According to DFT-r2SCAN, Ga3ZnIr2Ca2 (Cm) has an average net Bader charge per Ca atom of 1.40 e, an average net Bader charge per Ir atom of -1.59 e, an average net Bader charge per Zn atom of 0.05 e and an average net Bader charge per Ga atom of 0.11 e.